Simulation summary

According to r2SCAN meta-GGA, the point defect Sn$_\text{Si}$ (6-fold site) in Ni$_6$ZrSi$_4$ in P$\bar{6}$m2 (1 out of 12) has an a of 6.595 Å, a lattice parameter c of 3.616 Å, a mean dopant–neighbour distance over the 6 closest atoms of 2.493 Å and a volume change per atom of 2.569 %.

According to PBEsol+U, the point defect H$_\text{i}^{0}$ in MnRbO$_6$I in P312 (27-site supercell) has a net spin magnetisation per cell of 8 Bohr magnetons and a highest spin magnetic moment among all atomic sites of 2.857 Bohr magnetons.

At the HSE12 level, an AlCu$_2$Ba(11$\bar{2}$0) slab in R$\bar{3}$m (12.8 Å slab) (remark: doubtful) shows a mean density of states in a window of roughly ±0.2 eV centred on E$_F$ of 0.540 states/eV per atom.

At the DFT (PBEsol) level, Hg$_4$MgSTe$_4$ in I$\bar{4}$m2 shows a heat of formation of -0.3 eV atom⁻¹.

According to MS0, a Sr$_2$O$_5$I(100) slab in C2 (13.6 Å slab) (remark: doubtful: the cells may differ in a second way, such as a distortion that only some of them made, so their differences needn't come from the stated change) has a workfunction of 3.5 eV.

According to r2SCAN+rVV10, ordered Ta$_{1.5}$Nb$_{1.5}$B$_4$ in P$\bar{1}$ has a mean density of states in a window of roughly ±0.4 eV centred on E$_F$ of 0.272 states/eV per atom.

According to HSE06 hybrid DFT, a Zn$_3$Cd$_2$MgS$_6$(10$\bar{1}$0) slab in P31m (17.6 Å slab) has an E$_{vac}$ − E$_{VBM}$ of 6.8 eV.

At the DFT (PBEsol) level, the point defect Al$_\text{As}$ in Ti$_2$CAs in P6$_3$/mmc (with 25% aluminum) shows a mean density of states in a window of roughly ±0.4 eV centred on E$_F$ of 0.507 states/eV per atom.

At the PET-MAD-S 1.6 (machine-learned potential) level, Si$_4$CSn$_3$ in Cm shows a volume per atom of 22 Å³ per atom.

According to r2SCAN meta-GGA, a W$_3$Ta$_2$(0001) slab in R$\bar{3}$m (13.9 Å slab) has a mean density of states in a window of roughly ±0.2 eV centred on E$_F$ of 0.767 states/eV per atom.

According to DFT (PBEsol), a CdAg$_2$GeS$_4$(100) slab in I$\bar{4}$2m (11.2 Å slab) has an electron affinity (EA) of 5.2 eV.

At the r2SCAN meta-GGA level, the point defect Ga$_\text{Zn}$ in Zn$_2$PtCo in Fm$\bar{3}$m (1 out of 16) (remark: doubtful) shows a mean density of states in a window of roughly ±0.4 eV centred on E$_F$ of 0.473 states/eV per atom.

At the rVV10 level, a sheet of SbP in R3m (2 layers) (remark: doubtful) shows an E$_{vac}$ − E$_{VBM}$ of 3.9 eV.

According to MS2, Sr$_2$SiGeF$_2$ in Cm has a calculated E$_g$ of 1.0 eV.

At the DFT (PBEsol) level, a MoWTa$_2$C$_4$(11$\bar{2}$0) slab in P3m1 (7.4 Å slab) shows a workfunction of 4.3 eV.

According to DD-r2SCANH, the point defect V$_\text{P}^{0}$ in InPO$_4$ in I4$_1$/amd (36-site supercell) has a calculated energy gap between occupied and unoccupied states of 4.248 eV, a net spin magnetisation per cell of 1 Bohr magnetons and a highest spin magnetic moment among all atomic sites of 0.861 Bohr magnetons.